| compound | symmetry | case | functional | 300 K emission peak width (FWHM) for capture of a CBM electron by the 0 charge state [eV] |
|---|---|---|---|---|
| Mg3Si6P8 | P4332 | Ge on P's site, site 8c at 0.35 0.35 0.35 | r²SCAN with HSE06 band edges | 0.36 |